{"compound": "amorphous ZnSnO3", "system": "reaction Sn-O + H2O → Sn-OH + H-O of one molecule with one Sn-O bond, at one 2.29 Å bond picked for a low product, with the attacked Sn bonded to 6 O, and the leaving O to 2 Zn and 2 Sn at angles of 97°, 102° and 133° to the bond, at the transition state", "method": "r²SCAN+rVV10", "remark": "a learned potential made the glass; other bonds change too; the attacked bond doesn't fully break", "imaginary frequency ν‡ with the rest of the glass network frozen [cm⁻¹]": 683, "distance between the attacked Sn and the leaving O [Å]": 2.29, "Sn–O distance (attacked atom to the molecule's O) [Å]": 2.27, "distance between the O of the molecule and the transferred H [Å]": 1.23, "distance d(O–H) between the leaving and transferred atoms [Å]": 1.18}
{"compound": "methylated silica glass (SiCOH) with equal numbers of methyl groups and Si atoms (simulation cell Si22C22O33H66)", "system": "reaction Si-CH3 + HBr → Si-Br + CH4 of one molecule with one Si-CH3 bond, at one 1.85 Å bond picked for a low product, with the attacked Si bonded to 2 O and 2 C, and the leaving C to 3 H and 1 Si at angles of 111°, 111° and 112° to the bond, at the transition state", "method": "r²SCAN+rVV10", "remark": "the glass is a bond-switching model", "imaginary frequency ν‡ with the rest of the glass network frozen [cm⁻¹]": 140, "distance between the attacked Si and the leaving C [Å]": 2.29, "Si–Br distance (attacked atom to the molecule's Br) [Å]": 3.37, "distance between the Br of the molecule and the transferred H [Å]": 2.11, "distance d(C–H) between the leaving and transferred atoms [Å]": 1.19}